First-principles data

Calculations on Ru(Me-amd)2(CO)2 adsorbed on Ru(0001) (Me-amd: N,N'-dimethylacetamidinate) with rev-vdW-DF2 yield a shortest bond from adsorbate H to surface Ru of 1.98 Å.